1. InSe, sheet, two layers, parallel, Se over a hollow: HSEsol electron affinity 4.44 eV
2. Zr2Hf2CN3 in C2/m, 2 + 2 superlattice: DFT-r2SCAN D_calc 10.24 g/cm^3, mean nearest-neighbor separation 2.271 Å, a 10.75 Å, lattice parameter b 3.238 Å, lattice constant c 5.616 Å, angle β between the conventional lattice vectors a and c 100.1 °
3. K2SeBr3Cl3 in R3m, 1 + 1 superlattice: DFT-r2SCAN directionally averaged hole effective mass (harmonic mean) 1.897 mₑ
4. ordered Al0.5Ga0.5P in P-4m2, 1 + 1 superlattice: PET-MAD-S 1.6 (machine-learned potential) volume per atom 20.4 Å³ per atom